First-principles data

formula & case & functional & remark & result \\
\hline
SiHI2 adsorbed on Si-terminated CoSi2(111) precovered with 4.0 (Cp) per nm² & 1.49 nm² surface supercell & RPBE//rev-vdW-DF2 & the same calculation in rev-vdW-DF2 missed its lab check on clean surfaces; the layer rearranges into a higher form than its reference, and a lower one may exist & formation energy (against HI(g), SiH4(g) and H2(g)) 0.82 eV \\
CH3CH2CH2CH surface species on a Mo3Si(110) slab with silicon termination & - & optB88-vdW//rev-vdW-DF2 & the same calculation in rev-vdW-DF2 missed its lab check & formation energy (against CH4(g) and H2(g)) 2.55 eV \\
cyclo[CCCH2CHCCHCH2CH] adsorbed on Ir(111) & - & r²SCAN+rVV10//rev-vdW-DF2 & the same calculation in rev-vdW-DF2 missed its lab check & formation energy (against CH4(g) and H2(g)) 7.92 eV \\
Mo(HN(CH3)2)(N(CH3)2)3(NH) adsorbed on Mo/N-terminated β-Mo2N(001) & - & rev-vdW-DF2 & this method missed its lab check & formation energy (against Mo(s), CH4(g), NH3(g) and H2(g)) 3.61 eV \\